First-principles data

With r²SCAN, we obtain for CsZr10O4N8 [#10] an atomic volume of 14.0 Å³ per atom.
With LDA against the same mixture relaxed again, we obtain for Hf3Hg2N2 [#166] (compare: mixture) a formation energy with respect to competing phases (LDA) of 27 meV atom⁻¹.
Calculations on SrZr4CN4 [#166] with r²SCAN yield an atomic volume of 13.2 Å³ per atom.
Calculations on CsGaSb4Si2Se12 [#112] with r2SCAN+rVV10 yield a computed bandgap energy of 1.92 eV.
Calculations on Cd4SnGe3N8 [P1] with r²SCAN yield a net magnetization of 0.00 μB per atom.
With r²SCAN, we obtain for the (001) surface of BaSrTa2O7 [Immm] a specific surface energy of 0.68 J/m².
With r²SCAN, we obtain for a LiBeGaAs2(201) slab [#115] (remark: may be polar) a specific surface energy of 0.81 J/m².
Calculations on a BaMn(SO4)2(10-11) slab [#150] with r2SCAN+U yield a specific surface energy of 0.53 J/m².
With r²SCAN, we obtain for a Cd9In14GeS32(01-18) slab [#160] a specific surface energy of 0.47 J/m².
Calculations on Mg2CdS3 [#43] with r²SCAN yield an elastic shear modulus of 20 GPa and a tensile modulus of 53 GPa.
Calculations on Mg2Co3Ni9P7 [#174] with r²SCAN yield an atomic volume of 11.7 Å³ per atom.
With PBE0, we obtain for CF-type calcium monoaluminate a computed bandgap energy of 7.52 eV.